First-principles data

According to r²SCAN, an O atom (bonded to 1 Ga and 3 Zn at 1.86 to 2.08 Å) in InGaZnO4 in a low-density amorphous state at 5.53 g/cm³ (pristine structure from quench run 1) (remark: such values missed their lab check; a learned potential made the glass) has a ¹⁷O quadrupole coupling constant (C_Q) of -2.42 MHz and an EFG tensor asymmetry of 0.16.